| Formula | System | Theory | Remark | Highest harmonic wavenumber of H [cm-1] | Bader charge of H [e] |
|---|---|---|---|---|---|
| hydrogen interstitial (H_i) in low-density amorphous InGaZnO4, density 5.24 g/cc | -1 charge state, H–Ga and H–Zn bond lengths 1.62 and 1.77 Å, shortest H···O distance 2.50 Å | r2SCAN meta-GGA | a learned potential made the glass; this method's wavenumbers just missed their lab check | 1730 | -0.44 |